Simulation summary

La2Pd2SiAs (P-6m2, #187), (11-20) surface plane, d_slab = 10.7 Å / HSE06 (remark: doubtful: it includes the strain energy of another functional's geometry) / surface energy γ: 1.27 J/m^2